First-principles data

Calculations on MgZn3F8 [Immm] with DFT (PBEsol) yield a volume of 11.5 Å³ per atom.